{"formula": "NH4Fe(HPO3)2", "sg": "P63mc", "xc": "r2SCAN+U+rVV10 and HSE06", "remark": "has imaginary modes", "high-frequency relative permittivity": 2.83, "refractive index n": 1.68, "birefringence δ": 0.144, "optical reflectivity at photon energies below E_g": 0.065, "clamped-ion polarisability [Å³ per formula unit]": 14.1, "highest polar LO phonon frequency [cm⁻¹]": 3473}
{"formula": "Y2Ag5F12", "sg": "C2/m", "xc": "r2SCAN and HSE06", "remark": "has imaginary modes", "high-frequency relative permittivity": 3.01, "refractive index n": 1.73, "birefringence δ": 0.307, "optical reflectivity at photon energies below E_g": 0.072, "clamped-ion polarisability [Å³ per formula unit]": 28.6, "highest polar LO phonon frequency [cm⁻¹]": 523}
{"formula": "ZnInGaTe2Se2", "sg": "P1", "xc": "hybrid DFT (HSE06)", "high-frequency relative permittivity": 7.39, "refractive index n": 2.72, "birefringence δ": 0.082, "optical reflectivity at photon energies below E_g": 0.214, "clamped-ion polarisability [Å³ per formula unit]": 32.7}
{"formula": "LiGeBO4", "sg": "No. 82", "xc": "DFT (r2SCAN)", "high-frequency relative permittivity": 2.87, "ε_0 − ε_∞": 3.41, "refractive index n": 1.69, "birefringence δ": 0.011, "optical reflectivity at photon energies below E_g": 0.066, "clamped-ion polarisability [Å³ per formula unit]": 6.41, "lab value": "refractive index 1.6914 (at 589 nm, greatest principal value)"}
{"formula": "SrIrF6", "sg": "R-3", "xc": "hybrid DFT (HSE06)", "high-frequency relative permittivity": 2.26, "refractive index n": 1.50, "birefringence δ": 0.021, "optical reflectivity at photon energies below E_g": 0.040, "clamped-ion polarisability [Å³ per formula unit]": 8.99}
{"formula": "In2IrO6", "sg": "No. 136", "xc": "hybrid DFT (HSE06)", "high-frequency relative permittivity": 6.51, "refractive index n": 2.55, "birefringence δ": 0.017, "optical reflectivity at photon energies below E_g": 0.191, "clamped-ion polarisability [Å³ per formula unit]": 17.1}
{"formula": "AgBS2", "sg": "P21", "xc": "DFT (r2SCAN)", "high-frequency relative permittivity": 6.06, "ε_0 − ε_∞": 2.22, "refractive index n": 2.46, "birefringence δ": 0.385, "optical reflectivity at photon energies below E_g": 0.178, "clamped-ion polarisability [Å³ per formula unit]": 11.5}
{"formula": "SrWON2", "sg": "No. 1", "xc": "hybrid DFT (HSE06)", "high-frequency relative permittivity": 7.67, "refractive index n": 2.77, "birefringence δ": 0.291, "optical reflectivity at photon energies below E_g": 0.220, "clamped-ion polarisability [Å³ per formula unit]": 10.6}
{"formula": "MgScInS4", "sg": "No. 74", "xc": "DFT (r2SCAN)", "high-frequency relative permittivity": 6.18, "ε_0 − ε_∞": 7.24, "refractive index n": 2.49, "birefringence δ": 0.035, "optical reflectivity at photon energies below E_g": 0.182, "clamped-ion polarisability [Å³ per formula unit]": 23.1}
{"formula": "tetragonal Ruddlesden-Popper Sr3Hf2O7", "sg": "I4/mmm", "xc": "DFT (r2SCAN)", "high-frequency relative permittivity": 3.89, "ε_0 − ε_∞": 101, "refractive index n": 1.97, "birefringence δ": 0.011, "optical reflectivity at photon energies below E_g": 0.107, "clamped-ion polarisability [Å³ per formula unit]": 20.7}
{"formula": "AgF2", "sg": "No. 64", "xc": "hybrid DFT (HSE06)", "high-frequency relative permittivity": 3.76, "refractive index n": 1.94, "birefringence δ": 0.509, "optical reflectivity at photon energies below E_g": 0.102, "clamped-ion polarisability [Å³ per formula unit]": 4.78}
{"formula": "SrMg5Sb4", "sg": "No. 164", "xc": "hybrid DFT (HSE06)", "high-frequency relative permittivity": 9.89, "refractive index n": 3.15, "birefringence δ": 0.065, "optical reflectivity at photon energies below E_g": 0.268, "clamped-ion polarisability [Å³ per formula unit]": 49.9}